Computed values

SiHCl₃(ads) on a-SiO₂, Si-CH₃ site density 4.1 /nm² (associative (non-dissociative) adsorption at 0.69 nm⁻²) was studied in RPBE-D3//r2SCAN+rVV10 (remark: not checked against measurements; one small patch, and a learned potential made the glass), where its adsorption energy, negative when adsorption is favourable equals -0.43 eV.